r²SCAN predicts that an H atom (of a hydroxyl; nearest O at 0.984 and 1.74 Å; its O has Zn at 1.99 Å (which has 5 O), Zn at 2.00 Å (4 O), In at 2.24 Å (7 O)) at interstitial H (charge -1; as a hydroxyl; nearest metals Ga at 2.4 Å, Zn at 2.5 Å, Zn at 2.6 Å, In at 2.7 Å and In at 2.8 Å) in a-InGaZnO₄ obtained at a quenching rate of 3 K ps⁻¹ (remark: such values missed their lab check, which had only other elements; a learned potential made the glass; metals trap two of the electrons, and in HSE06 such forms are almost never as stable as charge +1; includes a lasting rearrangement of the glass) has a quadrupole coupling C_Q of ²H of 0.226 MHz and a field-gradient asymmetry η of 0.03.